{"compound": "Y₂ScAlO₆", "space_group": "P4/mmm", "method": "DFT-PBEsol", "elastic Debye temperature [K]": 692.3}
{"compound": "MgF2", "space_group": "Pbcn", "method": "DFT-PBEsol", "elastic Debye temperature [K]": 583.8, "experiment": "MgF2 (rutile type, P42/mnm): Debye temperature = 602 K (derived from elastic constants)"}